Calculated properties

When a (11-20)-oriented trigonal Ga2NP surface (#156) (film thickness 5.3 Å) is calculated with vdW-DF2, the ionization energy is 5.6 eV.
We ran DFT (PBEsol) on the (001) surface of CaCl2-type CaBr2 (Pnnm) (4.3 Å film) and found that its ionization energy is 7.4 eV.
When a (010)-oriented orthorhombic Na2MnCl4 surface (#55) (film thickness 6.0 Å) is calculated with revPBE, the ionization energy is 5.2 eV.
We ran PBEsol0 on a two-dimensional (2D) nanosheet of rhombohedral bismuth telluride (#166) (1L nanosheet) and found that its ionization energy is 6.1 eV. Experiment gives Bi2Te3 (R-3m) an ionisation energy of 5.3 eV (photoemission threshold).
When the (010) surface of GeSi2 (Imma) (17.5 Å film, hydrogen-capped) is calculated with HSE06@PBE, the ionization energy is 4.7 eV.
When a (110)-oriented tetragonal Cd2SSe surface (#123) (film thickness 8.3 Å) is calculated with DFT (r2SCAN), the ionization energy is 5.3 eV.
We ran DFT (PBEsol) on the (010) surface of InGaAl2Sb4 (Cm) (8.8 Å film) and found that its ionization energy is 4.7 eV.
We ran DFT (r2SCAN) on a (010)-oriented orthorhombic Sc4InN5 surface (#71) (film thickness 4.5 Å) and found that its ionization energy is 4.0 eV.
When the (111) surface of α-Sn (Fd-3m) (11.3 Å film, hydrogen-capped) is calculated with DFT (PBE), the ionization energy is 4.5 eV.
We ran DFT (r2SCAN) on a (11-20)-oriented trigonal MgZn2Se3 surface (#156) (film thickness 4.1 Å) and found that its ionization energy is 6.2 eV.
When a (110)-oriented chalcopyrite-type zinc silicon phosphide surface (film thickness 7.6 Å) is calculated with DFT (r2SCAN), the ionization energy is 5.8 eV.
When a (010)-oriented monoclinic Sc3AlN4 surface (#12) (film thickness 7.8 Å) is calculated with HSEsol, the ionization energy is 4.0 eV.
We ran r2SCAN+rVV10 on the (0001) surface of corundum-type In2O3 (R-3c) (12.3 Å film) and found that its ionization energy is 6.6 eV. Experiment gives In2O3 (Ia-3) an ionisation energy of 8.15 eV.
When a two-dimensional (2D) nanosheet of trigonal SnSSe (#156) (number of layers: 2) is calculated with revTPSS, the ionization energy is 6.3 eV.
When a (100)-oriented alpha-lead dioxide surface (film thickness 5.1 Å) is calculated with DFT (PBEsol), the ionization energy is 7.5 eV.
When a (11-20)-oriented rhombohedral CdZn4S3Te2 surface (#160) (film thickness 4.1 Å) is calculated with DFT (PBE), the ionization energy is 5.8 eV.